We ran r2SCAN meta-GGA on a rhombohedral Al1 N1 V2(11-20) slab (space group R-3m) (film thickness 8.6 Å) and found that its work function is 3.90 eV. When cubic Ca1 Cu1 Ga1 La1 (space group F-43m) is calculated with HSE06 hybrid DFT, the density of states within about 0.2 eV of the Fermi level is 0.547 states/eV per atom and the mean Fermi velocity is 5.210 10⁵ m/s. When a neutral Pb interstitial in NaAuPbTe2 (space group P-1) (30-atom cell, from the pure elements) is calculated with r²SCAN+SOC (remark: doubtful: it includes the strain energy of another functional's geometry), the formation energy is 1.45 eV. We ran HSE06+D3(BJ) on monoclinic Hf1 S2 Se2 V1 (space group Cm) and found that its density of states within about 0.2 eV of the Fermi level is 0.220 states/eV per atom, its spin polarisation near the Fermi level is 55.58 % and its largest spin moment on one atom is 1.540 μB. We ran DFT (PBEsol) on ScHfCoZn (space group P4mm) and found that its lowest optical phonon at the zone centre (negative if imaginary) is 113.3 cm⁻¹. We ran DFT (PBEsol) on monoclinic Al1 Ga3 N3 P1 (space group Pm) and found that its formation energy is -0.52 eV per atom. We ran DFT (PBEsol) on orthorhombic Co6 Fe1 Ni1 Pd2 (space group Amm2) and found that its density is 9.848 g/cm³, its mean distance to the nearest neighbour is 2.452 Å, its lattice constant a is 4.058 Å, its lattice constant b is 2.548 Å, its lattice constant c is 22.21 Å and its mean distance from Ni to its 10 nearest neighbours is 2.507 Å. We ran r²SCAN+D3(BJ) on a neutral missing As atom (site 3 of 5) in rhombohedral Al6 As5 Ga1 P2 (space group R3m) (42 atoms per supercell) and found that its net spin moment of the cell is 1 μB and its largest spin moment on one atom is 0.086 μB.